Computed values

vdW-DF-cx run on FeCoPtNi (space group Pmmm) finished: ΔEf = -0.1 eV/atom
GGA-PBEsol run on rhombohedral AgNiAsCl (space group R3m) finished: ΔEf = -0.2 eV/atom
r2SCAN+rVV10 run on rhombohedral Sn₅C₄Ge (space group R3m) (remark: doubtful: it includes the strain energy of another functional's geometry) finished: ΔEf = 1.0 eV/atom
GGA-PBE run on Co3Ga2Sn2 (space group Cm) finished: ΔEf = -0.1 eV/atom
LDA run on orthorhombic CsGeI₂Br (space group Fmmm) (remark: doubtful: it includes the strain energy of another functional's geometry) finished: ΔEf = -1.2 eV/atom
PBEsol+D3(BJ) run on trigonal Ga₈Te₂Se₃S₃ (space group P3m1) finished: ΔEf = -0.5 eV/atom
PBE+U run on orthorhombic CuFeSiO₄ (space group Pnma) finished: ΔEf = -2.1 eV/atom
PET-MAD-S 1.6 (machine-learned potential) run on rhombohedral Zn₅S₃Se₂ (space group R3m) finished: ΔEf = -1.0 eV/atom
vdW-DF run on rhombohedral Hg₂SeTe (space group R3̄m) finished: ΔEf = -0.1 eV/atom
SCAN run on tetragonal Y₂O₃ (space group P4₂/mcm) (remark: doubtful: it includes the strain energy of another functional's geometry) finished: ΔEf = -3.6 eV/atom [expt.: Y2O3 (Ia-3): formation enthalpy = -1905.3 kJ/mol (298 K)]
RPBE+SOC run on ScGeSe2I (space group I-4m2) finished: ΔEf = -0.7 eV/atom
GGA-PBE run on orthorhombic MgSnNb₂O₈ (space group Amm2) finished: ΔEf = -2.2 eV/atom
GGA-PBE run on Ge2SnN4 (space group Pm) (remark: doubtful: it includes the strain energy of another functional's geometry) finished: ΔEf = 0.2 eV/atom
MACE-MPA-0 (machine-learned potential) run on Pb2SeTe (space group P3m1) finished: ΔEf = -0.4 eV/atom
PBE+D4 run on elpasolite-type Cs₂KAgF₆ finished: ΔEf = -2.1 eV/atom
SevenNet-0 (machine-learned potential) run on In2GaAs3 (space group Cc) finished: ΔEf = -0.3 eV/atom